{"formula": "(11-20) Hf2CSe surface", "sg": "R3m, No. 160", "case": "6.8 Å thick layer", "xc": "PBEsol", "calculated energy band gap [eV]": 0.00}
{"formula": "Sr2Ni", "sg": "P-1, No. 2", "xc": "HSE12s+SOC", "calculated energy band gap [eV]": 0.00}
{"formula": "TiTa2Mn3", "sg": "P4/mmm, No. 123", "xc": "PBEsol", "calculated energy band gap [eV]": 0.00}
{"formula": "Cs2RhF4Cl2", "sg": "I4/mmm", "xc": "HSE03", "calculated energy band gap [eV]": 1.89}
{"formula": "CaZn2AlSi", "case": "(100) film, about 12 Å thick ({100} on the underlying tetragonal axes), with Li for the outermost Ca", "xc": "PBEsol", "calculated energy band gap [eV]": 0.00}
{"formula": "(001) PdTeI surface", "sg": "P4_2/mmc, No. 131", "case": "11.2 Å thick layer", "xc": "rMS-RPBEl", "remark": "doubtful: the gap is so narrow that the bands may be crossed or inverted", "calculated energy band gap [eV]": 0.03}
{"formula": "MgLa2Co2", "sg": "P4/mbm", "case": "(101) surface, 8.7 Å film", "xc": "HSE06", "calculated energy band gap [eV]": 0.00}
{"formula": "(100) V2WSi2 surface", "sg": "P4/mbm, No. 127", "case": "16.1 Å thick layer", "xc": "HSE06", "calculated energy band gap [eV]": 0.00}
{"formula": "(110) TiPdZn2 surface", "sg": "F-43m, No. 216", "case": "10.8 Å thick layer", "xc": "rMS-RPBEl", "calculated energy band gap [eV]": 0.00}
{"formula": "VCu3O6", "sg": "Cmc2_1, No. 36", "xc": "r²SCAN", "calculated energy band gap [eV]": 0.71}
{"formula": "(010) In2GaAlSe6 surface", "sg": "C2/c, No. 15", "case": "8.2 Å thick layer", "xc": "GW (G₀W₀@r2SCAN)", "calculated energy band gap [eV]": 2.14}
{"formula": "IrSi", "sg": "P21/c", "case": "(100) surface, 16.8 Å film", "xc": "PBEsol", "calculated energy band gap [eV]": 0.00}
{"formula": "VCo3", "case": "(0001) film, about 14 Å thick, with Fe for the outermost Co", "xc": "r²SCAN", "remark": "doubtful", "calculated energy band gap [eV]": 0.00}
{"formula": "Sc2AsPS8", "sg": "P1", "xc": "sX-LDA", "calculated energy band gap [eV]": 2.14}
{"formula": "Ni5Si", "sg": "Cmmm", "xc": "PBEsol+DMFT", "calculated energy band gap [eV]": 0.00}
{"formula": "CaCO3-IIIb", "sg": "P-1, No. 2", "xc": "HSE06", "calculated energy band gap [eV]": 6.96}
{"formula": "Au3Cu2Ge", "sg": "P4/mmm, No. 123", "xc": "HSE06", "calculated energy band gap [eV]": 0.00}
{"formula": "RhPt2Cu4Ni", "sg": "I4/mmm, No. 139", "xc": "HSE06", "calculated energy band gap [eV]": 0.00}
{"formula": "CuInSn2", "sg": "P4/mmm", "xc": "HSE06", "calculated energy band gap [eV]": 0.00}
{"formula": "Ca2GeS4", "sg": "Fddd", "xc": "LDA", "calculated energy band gap [eV]": 1.93}
{"formula": "ScZnIn2", "case": "(001) thin film, t_film ≈ 7 Å, surface ∥ parent {0001}_hex, Ga replacing the outermost In", "xc": "TM", "calculated energy band gap [eV]": 0.00}
{"formula": "(110) Ca2Hf3O8 surface", "sg": "C2/m, No. 12", "case": "5.5 Å thick layer", "xc": "HSE06", "calculated energy band gap [eV]": 4.86}
{"formula": "(001) AlSb surface", "sg": "P4_2/mnm, No. 136", "case": "10.9 Å thick layer", "xc": "SOGGA", "calculated energy band gap [eV]": 0.65, "observed": "bulk AlSb (F-43m): band gap 1.63 eV (300 K, bulk)"}
{"formula": "ScAgTe2", "sg": "R3m, No. 160", "xc": "HSE06", "calculated energy band gap [eV]": 1.02}
{"formula": "(10-10) Nb2Mn3Al surface", "sg": "P6_3/mmc, No. 194", "case": "4.2 Å thick layer", "xc": "HSE06", "calculated energy band gap [eV]": 0.00}
{"formula": "(010) Cr4Ni surface", "sg": "Fmmm, No. 69", "case": "3.9 Å thick layer", "xc": "HSE12", "calculated energy band gap [eV]": 0.00}
{"formula": "Hf2ZrTiSe8", "sg": "C2/m, No. 12", "xc": "HSE12s", "calculated energy band gap [eV]": 0.74}
{"formula": "Sr4Zn3F14", "sg": "P-62m, No. 189", "xc": "LDA", "calculated energy band gap [eV]": 5.01}
{"formula": "CoRh4", "sg": "I4/m", "xc": "HSE12s", "calculated energy band gap [eV]": 0.00}
{"formula": "(100) B19 TiAu surface", "case": "18.4 Å thick layer", "xc": "PBEsol+DMFT", "calculated energy band gap [eV]": 0.00}
{"formula": "InGaS2", "sg": "P21/m", "xc": "HISS", "calculated energy band gap [eV]": 1.67}
{"formula": "(001) BaPtGa surface", "sg": "P2_13, No. 198", "case": "6.8 Å thick layer", "xc": "HSE06", "calculated energy band gap [eV]": 0.00}